Calculated properties

* HfZrSe4 in P21/m: vdW-DF-cx mean atomic volume 22.9 Å3/atom